First-principles data

PBEsol run on HfZrC2 (space group P4/mmm) finished: mass per unit volume = 9.777 g/cc, mean NN distance = 2.319 Å, average bond length from Zr to its 6 closest atoms = 2.319 Å, average bond length from Hf to its 6 closest atoms = 2.319 Å
PBE run on Al8P4Sb3As (space group R3m) finished: computed electronic band gap = 0.58 eV
LDA run on Fe2B(101) slab (space group I4/mcm), thickness t = 8.0 Å finished: net magnetization = 1.34 Bohr magnetons per atom
PBE run on IrSbS (space group Pmn21) finished: formation energy per atom = -0.38 eV/atom